According to HSE06, the Sn2Te5(100) surface [C2/m] (11.7 Å film) has a calculated Eg^dir of 1.350 eV.
According to r2SCAN, a neutral Ta vacancy (V_Ta) in TiTaRu6 [P4/mmm] (32-atom cell, from the pure elements) has a formation enthalpy of 3.7 eV.
According to LDA, PdNiGe [P4/nmm] has a N(E) within ~0.4 eV of EF of 0.226 states/eV per atom.
At the PBEsol level, Si substituting for Al (Si_Al) in aluminum telluride (Al2Te3) [I41md] (1 in 12) (remark: doubtful) shows a net spin magnetisation per cell of 0.333 Bohr magnetons and a highest spin moment of any atom of 0.058 Bohr magnetons.
At the TM level, the (100) surface of MgIrGe [P4/nmm] (8.2 Å film) (remark: doubtful: it includes the strain energy of another functional's geometry) shows a specific surface energy of 1.6 J/m2.
According to HSE06, Na substituting for Sr (next to 4 P and 3 Pt) in Sr4Pt3P [Pmm2] (1 in 16) has a N(E) within ~0.4 eV of EF of 0.212 states/eV per atom.
According to LDA, the TiPdCuIn(110) surface [F-43m] (6.7 Å film) has a calculated energy gap of 0.0 eV.
At the HSE12s level, the Mg4Zr5(100) surface [I4/mmm] (18.8 Å film) shows a work function φ of 3.2 eV.
At the WC level, Sc3AuIn2 [P4/mmm] shows a N(E) within ~0.4 eV of EF of 0.890 states/eV per atom.
According to PBEsol, the CoI2O6(001) surface [P21] (9.3 Å film) has an EA of 4.3 eV.
At the LDA level, a neutral Au vacancy (V_Au) in SrAuZnSi2 [I-4m2] (25-atom cell, from the pure elements) (remark: doubtful: it includes the strain energy of another functional's geometry) shows a formation enthalpy of 1.7 eV.
According to r2SCAN+rVV10, a neutral Sb self-interstitial (Sb_i) in Sb4Se3 [R-3m] (28-atom cell, Sb-rich) (remark: doubtful: it includes the strain energy of another functional's geometry) has a formation enthalpy of 2.4 eV.
At the PBEsol level, ScCu6O8 [Fm-3m] shows a N(E) within ~0.4 eV of EF of 0.427 states/eV per atom.
At the LDA level, VCo6Ge6 [P6/mmm] shows a N(E) within ~0.4 eV of EF of 0.860 states/eV per atom, a spin polarisation of the electronic states near the Fermi level of 1.83 % and a highest spin moment of any atom of 0.373 Bohr magnetons.
According to SevenNet-l3i5 (machine-learned potential), a neutral Au vacancy (next to 3 In and 6 Sc) in ScAuIn [P-62m] (27-atom cell, from the pure elements) has a formation enthalpy of 1.6 eV.
At the TPSS level, ordered Ge3.5Si1.5C3 [Cm] (remark: doubtful: it includes the strain energy of another functional's geometry) shows a formation energy per atom of 0.5 eV per atom.